[r²SCAN] Sm2Pr2O4Se3 (Amm2): 5d-projected electron count per Pr site in the occupied bands = 1.4, DOS-weighted average of E − E_VBM over occupied Pr 5d states = -3.29 eV, 5d-projected electron count per Sm site in the occupied bands = 1.3, DOS-weighted average of E − E_VBM over occupied Sm 5d states = -3.34 eV, 2p-projected electron count per O site in the occupied bands = 4.8, DOS-weighted average of E − E_VBM over occupied O 2p states = -3.09 eV
[r²SCAN] Ti-Rh-Ir compound Ti2Rh3Ir3 (Pm): ⟨ε2^inter⟩ (800–2500 nm) = 40
[r²SCAN+rVV10 shifted to the HSE06 gap] MgSO4·4H2O (P21/c): refractive index at 589 nm normal to the bc plane = 1.51, index of refraction for c-polarized light (589 nm) = 1.53, n (E ∥ b, λ = 589 nm) = 1.53; vs expt.: refractive index = 1.497 (leonhardtite (starkeyite), at 589 nm, greatest principal value)
[r²SCAN] Bi2DyO4I (P4/mmm): magnitude of e²qQ/h at the O site = 4.08 MHz, maximum oxygen nuclear quadrupole resonance (NQR) frequency = 1.11 MHz, iodine electric field gradient (Vzz) = 14.1 ×10²¹ V/m², EFG asymmetry (I) = 0.00, magnitude of e²qQ/h at the I site = 234 MHz, maximum iodine nuclear quadrupole resonance (NQR) frequency = 70.2 MHz
[r²SCAN] nickel rhodium arsenide (Ni3RhAs8) (P2/m): formation energy per atom = -0.3 eV atom⁻¹
[r²SCAN+rVV10] C3H3CsN2O3S (P21/c): elastic stiffness C11 = 39.9 GPa, elastic stiffness C12 = 12.0 GPa, elastic stiffness C13 = 20.9 GPa, elastic stiffness C22 = 28.9 GPa, elastic stiffness C23 = 12.0 GPa, elastic stiffness C33 = 25.7 GPa
[r²SCAN] Ca-La-Pd compound Ca8LaPd6 (R-3): real relative permittivity (n² − k²) at 633 nm = -5.9, imaginary dielectric function ε2(633 nm) = 10
[r²SCAN shifted to the HSE06 gap] YCdIO6 (P-31c): RI at 589 nm (polarization ⊥ c) = 1.98, index of refraction for c-polarized light (589 nm) = 1.90
[r²SCAN] ZrSc3C2Te2 (P3m1) (remark: metallic, and in good metals electrons carry most of the heat): ratio of bulk to shear moduli (K/G) = 1.53, vl = 6.10 km/s, vt = 3.60 km/s, mean sound velocity vm = 3.99 km/s, Debye temperature = 451 K, glass limit of κ_lat = 1.1 W/mK
[r²SCAN] lanthanum nickel germanide (La3Ni7Ge4) (C2/m): real relative permittivity (n² − k²) at 633 nm = -2.5, imaginary dielectric function ε2(633 nm) = 21
[r²SCAN] La5Pd2Ga (I4/mcm): D(EF) = 0.60 per eV per atom
[r²SCAN+rVV10] C2P4O4S4F4 (P2/c): energy above the ground-state hull = 358 meV/atom, crystal binding energy relative to isolated atoms = 4.31 eV atom⁻¹, density ρ = 2.16 g/cc
[r²SCAN] CaMg3Sn2 (C2/m): maximum ρλ over the transport axes = 229 ×10⁻¹⁶ Ω m²
[r²SCAN] zinc pyroarsenate (C2/c): compression modulus = 72 GPa
[r²SCAN] Fe-Pd-Pt compound Fe2Pd6Pt (P21/c): Fe-site μ_spin magnitude (incl. SOC) = 3.47 μB, Pd-site μ_spin magnitude (incl. SOC) = 0.30 μB, Pt-site μ_spin magnitude (incl. SOC) = 0.33 μB, total spin magnetization with SOC = 8.88 μB per formula unit
[r²SCAN] Pa-Zn-Al compound Pa2ZnAl3 (P63/mmc): σ_abs/V for a small spherical nanoparticle in water at λ = 400–700 nm = 14 μm²/μm³, σ_abs/V for a small spherical nanoparticle in water at λ = 700–1350 nm = 3.6 μm²/μm³